According to optB88-vdW//rev-vdW-DF2, Si3H8(ads) → SiH3SiH2(ads) + SiH3(ads) on mixed-terminated (Ni/Si) NiSi(111) (remark: the same calculation in rev-vdW-DF2 missed its lab check) has an Ea from the adsorbed reactant of 0.81 eV and an ETS − E(gas-phase reactant) of 0.14 eV.
According to rev-vdW-DF2, the bond scission of adsorbed CCHCHCHC that gives CCHCHCC* and H* on iridium (211) (remark: this method missed its lab check) has an Ea from the adsorbed reactant of 0.83 eV.
At the optB88-vdW//rev-vdW-DF2 level, the reaction Ru(EtCp)(dmpd)* → Ru(cyclo[C(CHCH3)CHCHCHCH])(dmpd)* + H* on Ru(0001) precovered with 5.0 O per nm² (1.59 nm² cell, dmpd: 2,4-dimethylpentadienyl) (remark: the same calculation in rev-vdW-DF2 missed its lab check on clean surfaces' barriers; the barrier may be too high, as the path starts above the reactants' lowest state) shows an Ea from the adsorbed reactant of 0.98 eV and a change in transition-state energy from the clean surface, with both energies relative to the gas of 0.31 eV.
According to rev-vdW-DF2, the reaction cyclo[C(CH2CH3)(SiH2)CHCHCHCH]* → (EtCp)* + SiH2* on Ru/Si-terminated CsCl-type RuSi(110) (remark: this method missed its lab check) has an Ea from the adsorbed reactant of 1.01 eV.
According to RPBE//rev-vdW-DF2, the bond scission of adsorbed NBN that gives BN* and N* on rhodium (211) (remark: the barrier may be too low, as DFT didn't follow the whole path) has an Ea from the adsorbed reactant of 0.57 eV.
According to RPBE//rev-vdW-DF2, the bond scission of adsorbed CH2NC that gives CHNC* and H* on molybdenum (111) has an Ea from the adsorbed reactant of 0.35 eV.
At the RPBE//rev-vdW-DF2 level, the reaction Ta(CH3NCH2)(N(CH3)2)4* → Ta(N(CH3)2)4* + CH3NCH2* on Si-terminated TaSi2(10-12) (remark: an earlier saddle may be higher) shows an Ea from the adsorbed reactant of 1.30 eV.
According to RPBE//rev-vdW-DF2, the reaction Mo(CO)4* → Mo(CO)3* + CO* on Si-terminated tetragonal MoSi2(112) has an Ea from the adsorbed reactant of 0.75 eV.
At the r2SCAN+rVV10//rev-vdW-DF2 level, the bond scission of adsorbed BHCl that gives BCl* and H* on nickel (111) (remark: the same calculation in rev-vdW-DF2 missed its lab check) shows an Ea from the adsorbed reactant of 0.07 eV.
According to r2SCAN+rVV10//rev-vdW-DF2, the reaction Al(EtCp)* → Al* + (EtCp)* on Al/Ir-terminated IrAl(110) (remark: the same calculation in rev-vdW-DF2 missed its lab check; the saddle has no imaginary mode on a rigid slab) has an Ea from the adsorbed reactant of 1.34 eV and an ETS − E(gas-phase reactant) of -2.81 eV.
At the optB88-vdW//rev-vdW-DF2 level, cleavage of the Al–CH3CH(CH2)CH3 bond in adsorbed Al(CH3CH(CH2)CH3)(CH2CHCH2), yielding Al(CH2CHCH2)* + CH3CH(CH2)CH3*, on Al/Rh-terminated RhAl(110) (remark: the same calculation in rev-vdW-DF2 missed its lab check) shows an Ea from the adsorbed reactant of 0.84 eV.
At the RPBE//rev-vdW-DF2 level, the TiSi2(131) surface step SiH2Br(ad) → SiHBr(ad) + H(ad) (Strukturbericht C54, Si/Ti-terminated, cell edges a < b < c) (remark: the barrier may be too low, as DFT didn't follow the whole path) shows an Ea from the adsorbed reactant of 0.42 eV.
At the RPBE//rev-vdW-DF2 level, the bond scission of adsorbed BHCl that gives BCl* and H* on copper (111) shows an Ea from the adsorbed reactant of 0.35 eV.
According to RPBE//rev-vdW-DF2, the reaction AlH3(N(CH3)3)* → AlH3* + N(CH3)3* on Al/Ni-terminated NiAl(110) precovered with 8.5 CO per nm² (A = 0.94 nm²) (remark: only an estimate, as no saddle converged; the reactant is unbound in this method, so this means little) has an Ea from the adsorbed reactant of 0.59 eV.